{"formula": "WSi2Ru", "sg": "Fm-3m", "xc": "PBEsol", "DOS within ~0.2 eV of E_F [states/eV per atom]": 0.835, "avg. Fermi velocity v_F [10⁵ m/s]": 4.741, "Voigt–Reuss–Hill shear modulus [GPa]": 70.36, "modulus of elasticity (Hill average) [GPa]": 193.3, "elastic constant C11 [GPa]": 382.2, "elastic constant C12 [GPa]": 190.5}
{"formula": "Ta2MoCN2", "sg": "Amm2", "xc": "LDA", "DOS within ~0.2 eV of E_F [states/eV per atom]": 0.178}